DFT results

At the RPBE//r2SCAN+rVV10 level, the etch step (*Si)2GeF2 + F(g) → (*Si)GeF3 + *Si• (F• breaking the Ge-Si back bond, from the Ge side; once the site has reacted with 1 F2) on (100)-(2×1) Si0.5Ge0.5 with one F on each dimer atom (initial Ge site coordination: 2 F at 1.72/1.77 Å + 2 Si at 2.39/2.40 Å, A_cell = 1.22 nm²) (remark: r2SCAN+rVV10 missed its lab check on barriers; a barrierless path may exist; a lower path may exist; one random arrangement of the alloy; semilocal DFT tends to lower or remove radicals' barriers; the etchant has already bound at the start; the path was followed in a higher electronic state; the saddle may be that of another motion) shows a transition-state energy (relative to the separated reactants) of -2.33 eV.

At the r2SCAN on r2SCAN+rVV10 geometries level, the reaction Si-C + H2O → Si-OH + H-C of one molecule with one Si-C bond in a-SiC:H (42 at.% H, Si40C44H60) (at a representative 1.9 Å Si–C bond, with the attacked Si coordinated by 4 C, and the leaving C by 2 H and 2 Si at 106°, 108° and 109° to that bond) (remark: barely checked against measurements; the glass is a bond-switching model; probably about 0.2 eV too low, to judge by coupled cluster on molecules) shows a transition-state energy (relative to the free gas and the empty glass) of 3.00 eV and an activation barrier (from the molecule's lowest state beside the bond) of 3.08 eV.